Simulation summary

Crystal; Case; Method; Remark; Length of the shortest adsorbate-to-surface O-Ir bond [angstrom]
H2O2 adsorbed on the Ir(111)(2×2)-O surface with O in fcc hollows at 1/4 ML; non-dissociative adsorption, θ = 0.98 nm⁻²; rev-vdW-DF2; at best metastable, as a reacted form is lower in r2SCAN+rVV10; 2.21